Simulation summary

wurtzite GaN (P63mc), Mn on Ga's site next to Si on Ga's site, charge 0, spin 5/2, about Cs symmetry, nucleus: Ga with 4 N at 1.91 to 1.97 Å, 3.19 Å from the atom with the most spin, mean of 2 alike
functional: HSE06 hybrid DFT
remark: the isotropic part lacks core polarization
gallium-69 contact hyperfine constant: 7.82 MHz
dipolar hyperfine coupling T(⁶⁹Ga) (A∥ = A<sub>iso</sub> + 2T): 0.63 MHz